DFT results

crystal  space group  system  functional  remark  E_surf [J/m2]
TaNb4Ge3  I4/mcm  (101) surface, 9.1 Å film  PET-OMAD-S (machine-learned potential)  -  2.0
WRu2 (001)  I41/amd, tetragonal  17.6 Å slab  WC  doubtful: it includes the strain energy of another functional's geometry  3.6
Sc2N (001)  I41/amd, tetragonal  11.8 Å slab  r2SCAN+rVV10  doubtful: it includes the strain energy of another functional's geometry  1.5
NiCu (10-11)  R-3m, rhombohedral  4.3 Å slab  MEAM (force field)  -  1.5
LaSc2Al2 (100)  P4/mbm, tetragonal  4.3 Å slab  r2SCAN+D3(BJ)-ATM+SOC  doubtful: it includes the strain energy of another functional's geometry  1.5
Fr2RbSb  P63/mmc  (0001) surface, 6.0 Å film  r2SCAN  -  0.1
Ba2Ir3O8 (110)  C2/m, monoclinic  16.7 Å slab  HSE06  doubtful: it includes the strain energy of another functional's geometry  0.7
Ga5AlP4As2  Cm  (010) surface, 17.5 Å film  LDA  doubtful: it includes the strain energy of another functional's geometry  0.9
NiSbS  P213  (001) surface, 11.7 Å film  PET-OMat-S (machine-learned potential)  -  0.4
Pd2NiAu (11-20)  R-3m, rhombohedral  8.3 Å slab  EAM (force field)  -  1.5
Ta2Mo9 (100)  P-1, triclinic  15.5 Å slab  EAM (force field)  -  2.4
Ta2W3 (110)  P4/mmm, tetragonal  9.0 Å slab  r2SCAN  -  3.2